DFT results

formula  theory  incompressibility [GPa]  experiment
cubic titanium trialuminide  DFT-PBE  107  TiAl3 (tI8, I4/mmm): bulk modulus 105.6 GPa (polycrystal, average of single-crystal constants)